Simulation summary

Q: What does r2SCAN+SOC give for Cu6SnWSe4S4 (space group Imm2)?
A: The energy relative to the composition-weighted average of Cu6SnWSe8 and Cu6SnWS8 in their F-43m forms is 2.324 meV atom⁻¹.